Simulation summary

hybrid DFT (HSE06) predicts that the (21-1) surface of La15GdO24 [C2] (ending in O over 2 O, from the bulk band edges) has an E_vac − E_CBM of 0.97 eV.

r2SCAN+rVV10 gives cubic Ca₃AsBr₃(310) [Pm-3m] (top layer Br (out of CaAsBr), then half a layer of Ca₂Br₂, Br (out of CaAsBr) and Ca₂Br₂, from the bulk band edges) an E_vac − E_CBM of 2.88 eV.

hybrid DFT (HSE06) gives a (11-1)-oriented surface of monoclinic AgSnO(AsO₄) [C2/c] (top layer Ag, then O, from the bulk band edges) an E_vac − E_CBM of 5.26 eV.

DFT (r2SCAN) gives monoclinic Mg₃PtO₂(BO₃)₂(11-1) [C2/m] (top layer O, then 2 O, from the bulk band edges) an E_vac − E_CBM of 3.99 eV.

DFT (r2SCAN) gives orthorhombic CuTaS₃(101) [Pnma] (top layer Cu, then S, from the bulk band edges) an E_vac − E_CBM of 4.72 eV.

hybrid DFT (HSE06) predicts that a (103)-oriented surface of rorisite (CaClF) [P4/nmm] (top layer CaCl, then F, from the bulk band edges) has an E_vac − E_CBM of 0.72 eV.

r2SCAN+rVV10 predicts that triclinic La₆OsI₁₀(011) [P-1] (top layer I, then I (out of LaI), I, La (out of LaI), La and La, from the bulk band edges) has an E_vac − E_CBM of 3.76 eV.

r2SCAN+rVV10 predicts that orthorhombic BaAu₂GeSe₄(011) [I222] (top layer half a layer of Ba, then Se, from the bulk band edges) has an E_vac − E_CBM of 3.06 eV.

DFT (r2SCAN) predicts that the (01-12) surface of B6As [R-3m] (ending in 3 B over As, from the bulk band edges) has an E_vac − E_CBM of 3.35 eV.

DFT (r2SCAN) predicts that monoclinic Ba₆Si₂O(010) [P2₁/c] (top layer Ba, then Ba and Si, from the bulk band edges) has an E_vac − E_CBM of 1.79 eV.

DFT (r2SCAN) predicts that tetragonal Mg₂SnGeP₄(101) [I-4] (top layer half a layer of P, then Mg, from the bulk band edges) has an E_vac − E_CBM of 3.72 eV.

hybrid DFT (HSE06) predicts that monoclinic BaGe(AsO₄)₂(11-2) [C2/m] (top layer O, then O, O, O and BaGeAs₂, from the bulk band edges) has an E_vac − E_CBM of 3.95 eV.

DFT (r2SCAN) predicts that rhombohedral Ba₆SrZr(BO₃)₆(02-21) [R-3] (top layer 2 O, then B, from the bulk band edges) has an E_vac − E_CBM of 1.13 eV.

hybrid DFT (HSE06) predicts that orthorhombic La₂SnO₂S₃(001) [Pnma] (top layer half a layer of La₄S₆, then Sn, from the bulk band edges) has an E_vac − E_CBM of 2.56 eV.

hybrid DFT (HSE06) gives the (112) surface of GaAlP2 [P-4m2] (ending in GaAlP2 over GaAlP2, from the bulk band edges) an E_vac − E_CBM of 3.71 eV.

hybrid DFT (HSE06) gives trigonal Cs₂HfF₆(0001) [P-3m1] (top layer Cs, then 3 F, from the bulk band edges) an E_vac − E_CBM of -0.20 eV.